Calculated properties

Calculations on hexagonal ordered Ba0.5Sr0.5O [P-6m2, #187] with AM05 yield a cell volume per atom of 18.5 Å³/atom.